DFT results

CdHgS2 (Cm), +1% uniaxial strain along [100] by r²SCAN → direction-averaged hole mass m_h (harmonic mean) 0.218 mₑ, energy relative to the unstrained structure 0.327 meV atom⁻¹, uniaxial normal stress (compression negative) 0.466 GPa
SSnTe (R3m), cell parameters taken from ReSTe by rev-vdW-DF2 → electronic density of states near the Fermi level (within about 0.2 eV) 0.451 states/eV per atom, mean magnitude of the group velocity on the Fermi surface 8.560 10⁵ m/s